## the (31-42) twin boundary in WC-type MoP
DFT-r2SCAN results
remark: not checked against measurements
work of separation relative to the crystal's relaxed free surfaces: 2.82 J/m2
ideal work of cleavage of the bulk crystal on the GB planes: 4.72 J/m2

## AlMe3 adsorbed on bare anatase TiO2(101), coverage 0.86 per nm², intact
r2SCAN+rVV10 results
remark: not checked against measurements; counts from the monomer, though the vapour can be largely dimers
E_slab+ads − E_slab − E_ads,free: -1.65 eV